First-principles data

Formula; Space group; Theory; Remark; Result
F₄LaRb; R3̄m, rhombohedral; PBE0@PBE; doubtful: the result may have an error that comes from the set-up or the analysis; calculated bandgap 11.56 eV
GeTiO2Te; I4mm; MACE-MPA-0 (machine-learned potential); "doubtful: it relaxed to a cell whose proportions differ from the given one's by over 8%; without LO-TO splitting"; top zone-centre optical mode 491 cm⁻¹
VNbCSi; R3m; r2SCAN; -; "N(E) within ~0.2 eV of E_F 0.893 states/eV per atom; average Fermi velocity 3.560 10⁵ m/s"
NiSn₂Zn; P3̄m1, trigonal; r2SCAN; -; Debye temperature (elastic) 279.6 K